First-principles data

Mg2CdZn2Se5 (I-4m2), (100) surface, 6.2 Å film | HSE | surface energy: 0.43 J/m²
CuSbSe(010) (Pnma, orthorhombic), 6.1 Å slab | r²SCAN+D3(BJ) | surface energy: 0.53 J/m²
V₃WAl₂C₂(11-20) (P3m1, trigonal), 7.3 Å slab | r²SCAN | surface energy: 2.92 J/m²
Sc₄CSn₂(001) (I4/mmm, tetragonal), 7.4 Å slab | MS0 (remark: doubtful: it includes the strain energy of another functional's geometry) | surface energy: 0.70 J/m²
NbNi2Sn (Fm-3m), (110) surface, 13.0 Å film | r²SCAN+rVV10 | surface energy: 1.71 J/m²
V₂Fe(10-10) (P-3m1, trigonal), 14.0 Å slab | LDA (remark: doubtful: it includes the strain energy of another functional's geometry) | surface energy: 3.48 J/m²
Ir₄Rh₅(110) (I4/mmm, tetragonal), 11.4 Å slab | GGA-PBEsol | surface energy: 3.23 J/m²
ScZr₄Cu(101) (P4/mmm, tetragonal), 12.3 Å slab | PET-MAD-S 1.6 (machine-learned potential) | surface energy: 1.81 J/m²
Sc₃Ru₂Pt(101) (P4/mmm, tetragonal), 12.2 Å slab | r²SCAN | surface energy: 2.18 J/m²
TiSnS₃Se(110) (Imm2, orthorhombic), 15.1 Å slab | GGA-PBEsol | surface energy: 0.33 J/m²
YCuSi(11-20) (P-6m2, hexagonal), 12.2 Å slab | GGA-PBEsol | surface energy: 1.80 J/m²
ordered In₀.₂Ga₀.₈Sb(100) (Imm2, orthorhombic), 6.6 Å slab | GGA-PBEsol | surface energy: 0.56 J/m²
Ca₂YAg(110) (P4mm, tetragonal), 5.2 Å slab | optB88-vdW (remark: doubtful: it includes the strain energy of another functional's geometry) | surface energy: 0.68 J/m²
IrCo (Pnma), (010) surface, 8.4 Å film | r²SCAN+rVV10 (remark: doubtful: it includes the strain energy of another functional's geometry) | surface energy: 2.61 J/m²
TiTaIr₂(110) (P4/mmm, tetragonal), 4.1 Å slab | HSE (remark: doubtful: it includes the strain energy of another functional's geometry) | surface energy: 2.83 J/m²
HfNbCSn (P-3m1), (11-20) surface, 8.2 Å film | SG4 (remark: doubtful: it includes the strain energy of another functional's geometry) | surface energy: 2.37 J/m²
Ta3V (Fm-3m), (110) surface, 4.5 Å film | GGA-PBEsol | surface energy: 2.55 J/m²
RhCo₃Ni₂(11-20) (P3m1, trigonal), 7.6 Å slab | vdW-DF-C09 (remark: doubtful: it includes the strain energy of another functional's geometry) | surface energy: 3.16 J/m²
Ca₃Zn(100) (Pnma, orthorhombic), 7.9 Å slab | r²SCAN | surface energy: 0.56 J/m²
Ca₃SiO₄Br₂(110) (P-1, triclinic), 8.8 Å slab | r²SCAN+rVV10 (remark: doubtful: it includes the strain energy of another functional's geometry) | surface energy: 0.85 J/m²
LaAuIn(001) (Pnma, orthorhombic), 12.3 Å slab | PET-OMAD-S (machine-learned potential) | surface energy: 1.00 J/m²
ScOsGe(10-10) (P-62m, hexagonal), 12.0 Å slab | HSEsol (remark: doubtful: it includes the strain energy of another functional's geometry) | surface energy: 2.55 J/m²
WRhPt(110) (I4mm, tetragonal), 5.8 Å slab | PET-OMAD-S (machine-learned potential) | surface energy: 2.81 J/m²
La₃Pt₂Cu₄(110) (C2/m, monoclinic), 7.9 Å slab | GGA-PBEsol | surface energy: 1.26 J/m²
BaCaZn(010) (C2/m, monoclinic), 8.9 Å slab | r²SCAN | surface energy: 0.45 J/m²
HfZrBi (I4mm), (110) surface, 7.9 Å film | HISS (remark: doubtful: it includes the strain energy of another functional's geometry) | surface energy: 1.42 J/m²
ZrCu3 (P63/mmc), (0001) surface, 8.4 Å film | MEAM (force field) | surface energy: 1.41 J/m²
MnFe₂Ni(11-20) (P3m1, trigonal), 7.3 Å slab | MS0 (remark: doubtful: it includes the strain energy of another functional's geometry) | surface energy: 1.72 J/m²
Mg2Pd (I4/mcm), (101) surface, 8.4 Å film | PET-OMAD-S (machine-learned potential) | surface energy: 1.04 J/m²
L10 VPt(101), 19.8 Å slab | r²SCAN+D3(BJ)-ATM | surface energy: 2.67 J/m²
YRh₂Sn(10-10) (P6₃/mmc, hexagonal), 11.5 Å slab | HSE (remark: doubtful: it includes the strain energy of another functional's geometry) | surface energy: 1.69 J/m²
Sc6O5 (C2/m), (010) surface, 14.1 Å film | r²SCAN | surface energy: 1.62 J/m²